Formula, Symmetry, System, Method, Result
B14Se5, #8, start: r²SCAN, G0W0 from r²SCAN, minimum direct band gap E_g (G0W0 on r2SCAN) 3.54 eV; offset of the smallest direct gap above the band gap in G0W0 starting from r2SCAN 0.21 eV
Au7Hg2I11, #5, -, GGA-PBE, calculated band gap E_g 2.18 eV